With PET-OMat-S (machine-learned potential), we obtain for TiMn4Mo [F-43m] an enthalpy of formation of -0.17 eV per atom.
With DFT-PBEsol, we obtain for Ge4IrPt3 [C2/m] an enthalpy of formation of -0.37 eV per atom.
Calculations on 1T-PdSe2 [P-3m1] with TM yield an enthalpy of formation of -0.27 eV per atom.
With DFT-HSE06, we obtain for BeCdPb2Se4 [P3m1] an enthalpy of formation of -0.50 eV per atom.
Calculations on As3Ca3Mg6NSb2 [P31m] with DFT-PBEsol yield an enthalpy of formation of -0.81 eV per atom.
Calculations on Y4RhTe3 [Cmmm] with SevenNet-l3i5 (machine-learned potential) yield an enthalpy of formation of -1.20 eV per atom.
With DFT-PBEsol, we obtain for AsB3GaN3 [P3m1] an enthalpy of formation of -0.24 eV per atom.
With optPBE-vdW, we obtain for Ag4Ge2HgTe7 [Cc] (remark: doubtful: it includes the strain energy of another functional's geometry) an enthalpy of formation of -0.04 eV per atom.
With SCAN+rVV10, we obtain for KS2Se2SiY [P2_1] (remark: doubtful: it includes the strain energy of another functional's geometry) an enthalpy of formation of -1.55 eV per atom.
Calculations on AlB2Ga2P5 [R3m] (R3m chemical order, 36% hetero-pairs) with GAM (remark: doubtful: it includes the strain energy of another functional's geometry) yield an enthalpy of formation of 0.02 eV per atom.
Calculations on In5ZnZr4 [P4/mmm] with DFT-HSE06 (remark: doubtful: it includes the strain energy of another functional's geometry) yield an enthalpy of formation of -0.27 eV per atom.
With r2SCAN+SOC, we obtain for As2BiK4Mg4Sb [I4mm] an enthalpy of formation of -0.74 eV per atom.
With DFT-HSE06, we obtain for Mg4Ag2Au4InGa [P2/m] an enthalpy of formation of -0.40 eV per atom.
Calculations on CdNi3 [I4/mmm] with DFT-r2SCAN yield an enthalpy of formation of 0.16 eV per atom.
Calculations on CrFe5Zn2 [I4/mmm] with PET-OMat-S (machine-learned potential) yield an enthalpy of formation of 0.06 eV per atom.
Calculations on As2Ni8P [C2/m] with DFT-r2SCAN yield an enthalpy of formation of -0.27 eV per atom.
Calculations on Ba2ZrBiO6 [P21/c] with DFT-PBEsol yield an enthalpy of formation of -2.64 eV per atom.
Calculations on As2Ga4NSb [R3m] with DFT-HSE06 (remark: doubtful: it includes the strain energy of another functional's geometry) yield an enthalpy of formation of -0.11 eV per atom.
Calculations on K2TaRuO6 [Fm-3m] with DFT-r2SCAN (remark: not the ground state) yield an enthalpy of formation of -2.17 eV per atom.
With DFT-r2SCAN, we obtain for PtNi8 [I4/mmm] (spins ferromagnetic) an enthalpy of formation of -0.03 eV per atom.
With DFT (LDA), we obtain for RbScTe2 [P6_3/mmc] an enthalpy of formation of -1.33 eV per atom.
Calculations on AgGa4Ni [P4/mmm] with DFT-r2SCAN yield an enthalpy of formation of -0.15 eV per atom.
With SevenNet-0+D3(BJ) (machine-learned potential), we obtain for BiCa2OPSr2 [I4mm] an enthalpy of formation of -1.67 eV per atom.
With SevenNet-0 (machine-learned potential), we obtain for C8H9NO [P-1] (remark: doubtful: it includes the strain energy of another functional's geometry) an enthalpy of formation of -0.26 eV per atom.
Calculations on CSbZr6 [R-3] with DFT-r2SCAN yield an enthalpy of formation of -0.49 eV per atom.
Calculations on Pd4PtSe [C2/m] with DFT-HSE06 (remark: doubtful: it includes the strain energy of another functional's geometry) yield an enthalpy of formation of -0.16 eV per atom.
Calculations on Re2STe7V2 [P3m1] with rVV10 yield an enthalpy of formation of -0.07 eV per atom.
With r2SCAN+rVV10, we obtain for CoFeGeTi [F-43m] an enthalpy of formation of -0.39 eV per atom.
Calculations on Ta2Ti3 [C2/m] with MACE-MPA-0 (machine-learned potential) (remark: doubtful: it relaxed to a cell whose proportions differ from the given one's by over 8%) yield an enthalpy of formation of 0.07 eV per atom.
Calculations on In3Sc4Te [Cmmm] with DFT-r2SCAN yield an enthalpy of formation of -0.51 eV per atom.
With DFT-HSE06, we obtain for Fe7Ni2Pd2Re3 [P4mm] (remark: doubtful: it includes the strain energy of another functional's geometry) an enthalpy of formation of 0.08 eV per atom.
With DFT (LDA), we obtain for Au6MnZn [C2/m] (remark: doubtful: it includes the strain energy of another functional's geometry) an enthalpy of formation of -0.02 eV per atom.